Calculated properties

According to PET-MAD (a learned potential), oxygen on a monolayer of Re on Pd on Re(0001) at +4.2% strain has an O adsorption energy at 1/4 ML coverage of -5.19 eV, a differential E$_{ad}$ of O (θ from 1/4 to 1/2 ML) of -4.77 eV, an O adsorption energy (θ = 1/2 → 1 ML) of -3.69 eV and a surface-normal vibrational wavenumber of O at 1/4 ML of 397 cm-1. At the RPA (VASP) level, atomic oxygen on the Pt(111) surface shows an O adsorption energy at 1/4 ML coverage of -1.15 eV, a differential E$_{ad}$ of O (θ from 1/4 to 1/2 ML) of -0.564 eV and an O adsorption energy (θ = 1/2 → 1 ML) of 0.443 eV. According to PET-MAD (a learned potential), oxygen on a monolayer of Ir on Pt(111) has an O adsorption energy at 1/4 ML coverage of -3.40 eV, a differential E$_{ad}$ of O (θ from 1/4 to 1/2 ML) of -2.80 eV, an O adsorption energy (θ = 1/2 → 1 ML) of -1.65 eV and a surface-normal vibrational wavenumber of O at 1/4 ML of 459 cm-1. At the PET-MAD (a learned potential) level, oxygen on a monolayer of Ir on Pt on Pd(111) shows an O adsorption energy at 1/4 ML coverage of -3.40 eV, a differential E$_{ad}$ of O (θ from 1/4 to 1/2 ML) of -2.81 eV, an O adsorption energy (θ = 1/2 → 1 ML) of -1.44 eV and a surface-normal vibrational wavenumber of O at 1/4 ML of 506 cm-1.